DFT results

| Compound | Space group | Case | Functional | Result |
|---|---|---|---|---|
| Mn3FeZn2Al2 | No. 69 | - | DFT-r2SCAN | magnetization M 1.42 μB/atom |
| CdZn3O4 | Pmn21 | Se substituting for O (site 1 of 3), 1 in 16 | DFT-r2SCAN | lattice parameter a 6.741 Å; b 5.879 Å; lattice constant c 5.370 Å; average distance from the dopant site to its 4 nearest neighbors 2.440 Å; ΔV_atom/V_atom 4.011 % |
| Heusler TiCu2Al | - | Ti-site Nb, 1 in 8 | DFT (LDA) | substitutional energy 0.95 eV |
| Sc6InN7 | R-3 | - | DFT-r2SCAN | lattice parameter a 8.479 Å; lattice constant c 7.854 Å |